Simulation summary

ordered Sc0.5Al0.5N (No. 123) was studied in GGA-PBEsol, where its density equals 4.182 g/cm³, its mean distance to the nearest neighbour equals 2.145 Å, its lattice constant a equals 3.034 Å, its lattice constant c equals 4.311 Å and its mean distance from the Al site to its 6 nearest neighbours equals 2.149 Å.